First-principles data

Within rev-vdW-DF2//r2SCAN+rVV10, the removal of one surface atom as WBr(g) on W(110) surface carrying 10.6 adsorbed bromine atoms per nm², with no termination before adsorption (simulation cell with a 0.85 nm² cross-section parallel to the surface) (remark: not checked against measurements; an upper bound) is found to have an E_removal (easiest site found, any ligands from the surface) of 8.30 eV.
Within HSE06 (partly with r2SCAN force constants) + T-matrix and Boltzmann transport, Ca substituting for C (Ca_C) in 4H-SiC (4H polytype, Ca on the hexagonal C site and relaxed off it, q = +3, 1 unpaired electron, carrier scattering excluded, 1e20 defects/cm³, averaged over directions) (remark: the same calculation in r2SCAN missed its lab check on dopants that give free carriers; the defect's scattering is probably a little low; leaves out scattering by the defect's spin or reorientation; may not be converged in the phonon mesh; rough, as its electronic state depends on the k-points) is found to have a LTC at 300 K with a 20 nm boundary MFP of 21.7 W/m·K, a LTC at 300 K with a 100 nm boundary MFP of 41.3 W/m·K and a LTC at 300 K with a 1000 nm boundary MFP of 63.3 W/m·K.